Task: estimate the MACE-MPA-0 (machine-learned potential) result for rhombohedral Sr8RuRhO12 (R-3).
Answer: atomic volume 15.2 Å³/atom

Q: What does DFT-LDA give for orthorhombic Nb6W5Ni (Immm)?
A: The average DOS within approximately ±0.4 eV of the Fermi level is 0.751 states/eV per atom.

Q: What does r²SCAN give for BeZn3Se2Te2 (Pmm2)?
A: The formation energy is -0.66 eV per atom.

Task: estimate the GGA-PBEsol result for Ge2Si3 (Imma) (-1% biaxial strain in the (010) plane).
Answer: atomic volume 20.7 Å³/atom

Task: estimate the DFT-LDA result for hexagonal MgCdZnSe3 (P6_3mc) (at a pressure of 6 GPa).
Answer: average electron effective mass 0.12 m0

Task: estimate the r²SCAN result for monoclinic RbRuO2 (C2/c) (at a pressure of 1.5 GPa).
Answer: maximum site-projected spin moment 0.654 Bohr magnetons

Task: estimate the GGA-PBEsol result for Co3Ni4 (I4/mmm) (+2.4% uniaxial strain along [001], other dimensions held).
Answer: average DOS within approximately ±0.2 eV of the Fermi level 1.118 states/eV per atom, spin polarisation of the electronic states near the Fermi level -72.01 %, maximum site-projected spin moment 1.686 Bohr magnetons, elastic strain energy 5.695 meV atom⁻¹ and uniaxial stress (+ tensile, − compressive) 7.521 GPa

Task: estimate the PBEsol+DMFT result for orthorhombic FeCoNi5 (Imm2).
Answer: largest local d moment surviving at long times in the paramagnet 2.044 Bohr magnetons and largest instantaneous d-shell magnetic moment 2.498 Bohr magnetons

Q: What does PET-OMat-S (machine-learned potential) give for tetragonal LuMn2Sn2 (I4/mmm) (remark: not the ground state; without LO-TO splitting)?
A: The top zone-centre optical mode is 238 1/cm.

Task: estimate the GGA-PBEsol result for tetragonal Mn2Fe5Zn (I4/mmm) (remark: doubtful).
Answer: theoretical band-gap energy 0.00 eV

Q: What does SOGGA give for tetragonal Hf2FeNi9 (P4/mmm)?
A: The average DOS within approximately ±0.4 eV of the Fermi level is 0.541 states/eV per atom, the spin polarisation of the electronic states near the Fermi level is -23.80 % and the maximum site-projected spin moment is 3.045 Bohr magnetons.

Q: What does DFT-LDA give for hexagonal Hf6CoGa2 (P-62m) (at a pressure of 16 GPa)?
A: The atomic volume is 16.4 Å³/atom.

Q: What does RPA@r2SCAN give for rhombohedral Au2BiSe (R-3m) (remark: doubtful: it includes the strain energy of another functional's geometry)?
A: The formation energy is 0.06 eV per atom.

Q: What does PBEsol+SOC give for 2H-VTe2?
A: The average DOS within approximately ±0.2 eV of the Fermi level is 0.420 states/eV per atom, the maximum site-projected spin moment is 0.923 Bohr magnetons and the maximum absolute site-resolved orbital moment m_orb is 0.002 Bohr magnetons.

Task: estimate the GGA-PBEsol result for tetragonal BaAlTe2F (P4/mmm) (at the lattice parameters of BaScTe2F).
Answer: bulk modulus B 37 GPa

Q: What does r²SCAN give for NbMo2Pt2Si6 (Cm)?
A: The density is 8.819 g/cc, the avg. NN distance r_NN is 2.502 angstrom, the unit-cell parameter a is 8.852 angstrom, the b lattice parameter is 3.322 angstrom, the lattice constant c is 11.14 angstrom and the interaxial angle β in the conventional cell is 104.1 °.